Simulation summary

According to HSE06, the (101) facet of RuNb8 in No. 139 (12.3 Å thick) has a work function of 3.61 eV.
At the r²SCAN level, a film, in (110) orientation, of Au8Pd (≈12-Å-thick layer, film plane {100} in the underlying cubic frame) shows a work function of 5.15 eV.